DFT results

Crystal & Space group & Case & Functional & Remark & Result \\
\hline
WTaGe2Si2 & P4mm & - & PBEsol & - & density of states within about 0.2 eV of the Fermi level 0.253 states/eV per atom \\
Pt2MnGa & Fm-3m & - & r2SCAN & - & density of states within about 0.2 eV of the Fermi level 0.448 states/eV per atom; mean Fermi velocity 7.515 10⁵ m/s; spin polarisation near the Fermi level -16.78 %; largest spin moment on one atom 4.021 μB \\
WNb & Cmmm & in the WMo lattice & PBEsol & - & density of states within about 0.2 eV of the Fermi level 0.516 states/eV per atom; mean Fermi velocity 8.719 10⁵ m/s \\
MnFePtNi5 & P4/mmm & -1.5% isotropic strain within the (100) plane & PBEsol & - & density of states within about 0.2 eV of the Fermi level 0.825 states/eV per atom; spin polarisation near the Fermi level -25.43 %; largest spin moment on one atom 3.140 μB; energy relative to the unstrained cell 5.095 meV/atom; mean in-plane stress, positive in tension -4.581 GPa \\
HfMoN2 & P-6m2 & - & LAK & - & density of states within about 0.2 eV of the Fermi level 0.215 states/eV per atom; mean Fermi velocity 2.035 10⁵ m/s \\
TiPdGe & P-62m & - & PBE & - & density of states within about 0.2 eV of the Fermi level 0.480 states/eV per atom \\
TiNbCSi & R3m & - & PBE & - & density of states within about 0.2 eV of the Fermi level 0.616 states/eV per atom; mean Fermi velocity 4.060 10⁵ m/s \\
CuZnO2 & P-4m2 & - & LDA & - & density of states within about 0.2 eV of the Fermi level 0.703 states/eV per atom; mean Fermi velocity 1.817 10⁵ m/s; spin polarisation near the Fermi level -32.24 %; largest spin moment on one atom 0.444 μB \\
PtNiSi & F-43m & -1.5% biaxial strain in the (110) plane & PBEsol & - & density of states within about 0.2 eV of the Fermi level 0.488 states/eV per atom; mean Fermi velocity 5.747 10⁵ m/s; mean in-plane stress, positive in tension -3.920 GPa \\
AuCu3 & P-6m2 & - & PBEsol & - & density of states within about 0.2 eV of the Fermi level 0.321 states/eV per atom; mean Fermi velocity 10.23 10⁵ m/s \\
rock-salt InSb & Fm-3m & uniaxial ε_[111] = +1%, ε⊥ = 0 & PBE & doubtful: the k-mesh, or the interpolation on it, may be too coarse & density of states within about 0.2 eV of the Fermi level 0.626 states/eV per atom; mean Fermi velocity 9.900 10⁵ m/s \\
κ-Co3AlC & Pm-3m & - & PBEsol & doubtful & density of states within about 0.2 eV of the Fermi level 0.491 states/eV per atom \\
KSnO3 & P4mm & - & rSCAN & - & density of states within about 0.2 eV of the Fermi level 0.973 states/eV per atom \\
bcc Nb & - & - & PBE+SOC & - & density of states within about 0.2 eV of the Fermi level 1.539 states/eV per atom; mean Fermi velocity 5.501 10⁵ m/s \\
Hf5C2N3 & R-3m & -4.5% isotropic strain within the (0001) plane & PBEsol & - & density of states within about 0.2 eV of the Fermi level 0.229 states/eV per atom \\
IrMoO5 & Amm2 & +3% isotropic strain within the (001) plane & PBE & - & density of states within about 0.2 eV of the Fermi level 0.334 states/eV per atom; mean in-plane stress, positive in tension 13.35 GPa \\
InAs & Immm & on the lattice of InSb & LDA & - & density of states within about 0.2 eV of the Fermi level 0.443 states/eV per atom; mean Fermi velocity 10.31 10⁵ m/s \\
TiVGe2Si2 & F222 & [001]–[100] shear strain: +1.12% & LDA & - & density of states within about 0.2 eV of the Fermi level 0.355 states/eV per atom \\
Si3GeSn2 & Imm2 & +1.5% strain applied along the [010] axis & PW91+SOC & - & density of states within about 0.2 eV of the Fermi level 0.092 states/eV per atom \\
Ta & Im-3m & - & PBEsol & - & density of states within about 0.2 eV of the Fermi level 1.278 states/eV per atom; mean Fermi velocity 6.280 10⁵ m/s \\
orthorhombic PtSi & Pnma & at 1.5 GPa & WC & - & density of states within about 0.2 eV of the Fermi level 0.229 states/eV per atom \\
IrAl3 & R-3m & -2.4% strain applied along the [1-100] axis & PBEsol & - & density of states within about 0.2 eV of the Fermi level 0.384 states/eV per atom; energy relative to the unstrained cell 5.303 meV/atom; uniaxial stress, positive in tension -4.678 GPa \\
Ce2GaSb4As & I4mm & -1.2% isotropic strain within the (001) plane & r2SCAN & - & density of states within about 0.2 eV of the Fermi level 0.925 states/eV per atom; energy relative to the unstrained cell 2.855 meV/atom; mean in-plane stress, positive in tension -1.257 GPa \\
hcp Fe & P63/mmc & +0.5% biaxial strain in the (0001) plane & PBE & - & density of states within about 0.2 eV of the Fermi level 1.193 states/eV per atom; mean Fermi velocity 3.744 10⁵ m/s \\
WMo & Ama2 & +3.6% isotropic strain within the (010) plane & PBEsol & - & density of states within about 0.2 eV of the Fermi level 0.549 states/eV per atom; energy relative to the unstrained cell 54.40 meV/atom; mean in-plane stress, positive in tension 14.82 GPa \\
TaAsBr & - & sheet & MS2 & - & density of states within about 0.2 eV of the Fermi level 1.020 states/eV per atom \\
Ba2Hf2Bi3Br3 & P-6m2 & - & LDA & - & density of states within about 0.2 eV of the Fermi level 0.396 states/eV per atom \\
FePtNi & P3m1 & - & PW91 & - & density of states within about 0.2 eV of the Fermi level 0.924 states/eV per atom; mean Fermi velocity 3.817 10⁵ m/s; spin polarisation near the Fermi level -59.36 %; largest spin moment on one atom 2.804 μB \\
Mo2N & R-3m & -0.75% strain applied along the [0001] axis & PBEsol & - & density of states within about 0.2 eV of the Fermi level 0.567 states/eV per atom; mean Fermi velocity 4.187 10⁵ m/s; energy relative to the unstrained cell 0.848 meV/atom; uniaxial stress, positive in tension -2.855 GPa \\
TiTa2NbRu4 & Cmmm & at 8 GPa & PBE & - & density of states within about 0.2 eV of the Fermi level 0.884 states/eV per atom \\
AgGeN & P63mc & - & MS2 & doubtful & density of states within about 0.2 eV of the Fermi level 0.047 states/eV per atom \\
ScYOsMg & F-43m & - & r2SCAN & - & density of states within about 0.2 eV of the Fermi level 0.654 states/eV per atom; mean Fermi velocity 4.079 10⁵ m/s \\